Calculated properties

According to PET-MAD-S 1.6 (machine-learned potential), a neutral W interstitial (W_i) in NbWMo2S8 (Pmm2) (24-atom supercell, referenced to the pure elements) (remark: doubtful: it includes the strain energy of another functional's geometry) has an energy of formation of 1.41 eV.
At the rev-vdW-DF2 level, a sheet of 1T-HfS2 (P-3m1) (2 layers) shows an ionisation energy of 6.54 eV.
At the DFT (PBE) level, the (110) surface of Ti2CN (P4/mmm) (4.2 Å film) shows a vacuum work function of 3.06 eV.
According to revPBE, a neutral N vacancy defect (VN) (site 1 of 2) in AuAlC2N4 (C2/m) (24-atom supercell, referenced to the pure elements) (remark: doubtful: it includes the strain energy of another functional's geometry) has an energy of formation of 2.11 eV.
At the DFT (PBEsol) level, the (010) surface plane of Ca4CTeI2 (C2/m) (4.2 Å slab) shows an E_vac − E_CBM of 1.57 eV.
According to r2SCAN meta-GGA, the (100) surface plane of tetragonal SrTiO3 (8.3 Å slab) has an E_vac − E_CBM of 3.60 eV. In experiments on SrTiO3 (Pm-3m), the electron affinity is 3.9 eV.
At the DFT (PBEsol) level, the (010) surface plane of MgV2O6 (C2/m) (6.9 Å slab) shows a calculated bandgap of 2.79 eV.
According to DFT (PBE), the (001) surface plane of LaNbO4 (I4_1/a) (8.8 Å slab) has a surface energy of 0.62 J m⁻².
According to DFT (PBE), a 2D sheet of Ge2NBr has an ionisation energy of 5.34 eV.
According to PBE+D3(BJ), a 2D sheet of ordered WS1.5Se0.5 (Cm) (5L) has a mean distance to the closest neighbouring atom of 2.427 Å, a thickness excluding van der Waals radii of 27.99 Å and a mean layer spacing of 6.171 Å.
According to DFT (PBEsol), the (110) surface plane of CoPt2Cu (Pmmm) (8.6 Å slab) (remark: doubtful) has a spin polarisation near the Fermi level of -50.82 %.
According to SevenNet-0 (machine-learned potential), spinel MgIn2O4 (Fd-3m) has a V/N of 13.3 Å^3/atom.